DFT results

* the gas-phase protolysis SiH2Cl2 + N2H4 → SiHCl2NHNH2 + H2: PBE0-D3(BJ)//ωB97X-D3(BJ) heat of reaction ΔH at 298 K -60.8 kJ/mol
* Si0.5Ge0.5(100)-(2×1), with one H on each dimer atom, C atom (in C4H12HfO4; bonded to 3 H and O; C-O 1.46 Å) of reacted Hf(OMe)4 (inserted into a surface Ge-Si bond), coverage 0.82 per nm²: r²SCAN+rVV10 (remark: one random arrangement of the alloy; other products may be lower) internuclear distance of the carbon-hydrogen bond 1.09 Å, z coordinate relative to the highest non-hydrogen atom of the slab without adsorbate 2.6 Å
* diamond cubic Si (Fd-3m), substitutional N atom (NSi), charge 0, spin 1/2, about C3v symmetry, nucleus: Si with 3 Si at 2.32 Å, with the most spin: PBEsol on HSE06 geometries (remark: the isotropic part lacks core polarization) ²⁹Si isotropic hyperfine coupling constant -140 MHz, ²⁹Si anisotropic hyperfine parameter b (with A∥ = a + 2b) -44.5 MHz
* amorphous In-Ga oxide (In:Ga = 3:1), O atom (bonded to 3 In and 1 Ga; 3.07 Å from the defect) at interstitial H (charge +1; as a hydroxyl; nearest metals In at 2.4 Å, Ga at 2.6 Å, In at 2.7 Å, In at 2.9 Å and Ga at 3.2 Å): DFT-r2SCAN (remark: not checked against measurements; a learned potential made the glass; without the cell's charged background, about 0.2 eV higher per unit of positive charge; with the core hole its sign may differ) O 1s binding energy shift in the initial-state approximation, relative to the O mean in the pristine film 0.86 eV, O 1s binding energy shift in the initial-state approximation, relative to the same atom without the defect 0.13 eV
* ZrO2 (Pca21), Rh substitutional on Zr (RhZr), with the pure elements as reservoirs: rev-vdW-DF2 with HSE06 band edges (remark: not checked against measurements) E_form (EF at midgap) 9.04 eV, energetically most favorable charge state, Fermi level halfway between VBM and CBM -1 e
* polar Pca2₁ phase of HfO2 with 3.12 cat.% Sr and compensating vacancies on 1.56% of O sites, stress-free, one quasi-random Hf31SrO63 cell, uniform polarization reversal with oxygen crossing the cation planes, through Pbcm: DFT-PBEsol (remark: the same calculation in r2SCAN+rVV10 missed its lab check; real films switch at far lower fields) intrinsic coercive field from the maximum slope of the switching path, forward 18.3 MV/cm, Ec,int from the path's maximum slope, backward direction 18.4 MV/cm
* bare Mo(110), Cl atom (in Cl4W; bonded to W, and to Mo of the surface; one of 2 alike) of the adsorbed product of the step WCl5 → WCl4* + Cl*, coverage 0.89 per nm²: r²SCAN+rVV10 (remark: the product may have lower forms) internuclear distance of the chlorine-tungsten bond 2.40 Å, bond length between adsorbate Cl and surface Mo 2.57 Å, z coordinate relative to the highest non-hydrogen atom of the slab without adsorbate 2.7 Å
* single gas-phase pair of neutral Se and In atoms, lowest electronic state found, spin-unrestricted: scalar-relativistic r²SCAN S² expectation value at an internuclear distance of 0.8 Å 0.75, S² expectation value at an internuclear distance of 0.9 Å 0.75, S² expectation value at an internuclear distance of 1 Å 0.75, S² expectation value at an internuclear distance of 1.1 Å 0.75, S² expectation value at an internuclear distance of 1.2 Å 0.75, S² expectation value at an internuclear distance of 1.3 Å 0.75
* Rh (Fm-3m), free-standing 1.71 nm thick (100) film, 9 atomic layers, 300 K, current along [011]: PBEsol + non-self-consistent spin-orbit coupling on rescaled r²SCAN geometries (remark: not checked against measurements) ballistic conductance per unit width 36.4 G₀/nm, specific ballistic conductance Gb/A 1.66 ×10¹⁵ S/m², area-normalized ballistic conductance relative to bulk 0.726, conductivity normalised by its bulk value at the same constant τ 0.554
* amorphous HfO2 with 6.7 OH per nm², reaction O-[C3H9Si]* + Hf(MeCp)2Me2 → O-Hf(MeCp)2Me* + [C3H9Si]Me (Hf(MeCp)2Me2 = dimethylbis(methylcyclopentadienyl)hafnium) at a full inhibitor layer of (dimethylamino)trimethylsilane (bound by SiMe3(NMe2) + H* → SiC3H9* + C2H7N; 2.5 per nm²), less one molecule per cell,, 1.19 nm² cell, gas at 10 Pa: transition-state theory on HSE06-D3(BJ)//r²SCAN+rVV10 (remark: not checked against measurements; a higher saddle may lie on the way; an unconfirmed saddle; one patch of a glass that a learned potential made; with estimated vibrations) log10 of the rate constant from the adsorbed state in s⁻¹ at 250 °C -22.3
* short-circuited capacitor of tetragonal P4mm KNbO3(001) with TiC(001) electrodes, 17 cation planes thick, ending in NbO2, rock-salt TiC strained to fit the film, abrupt single-domain model: TASK on r²SCAN+rVV10 geometries (remark: the same calculation in HSE06 missed its lab check; the electrode is strained by up to 8.1%; sensitive to the k-mesh; carriers spilled into the film in r2SCAN+rVV10, so barriers and fields reflect a pinned band edge, not the interface) Schottky barrier for electrons ΦBn (P away from the contact) -0.06 eV, electron Schottky barrier height with polarization pointing toward the interface -0.44 eV, hole Schottky barrier height with polarization pointing away from the interface 2.50 eV, hole SBH at the interface on the head side of the polarization vector 2.88 eV
* polar Pca2₁ phase of HfO2 with 3.12 cat.% Ca and compensating vacancies on 1.56% of O sites, clamped to the polar phase's (111) plane at -2% biaxial strain, in its own lowest orientation, one quasi-random Hf31CaO63 cell: DFT-r2SCAN (remark: not checked against measurements) theoretical VBM–CBM gap (counting any defect levels) 4.2 eV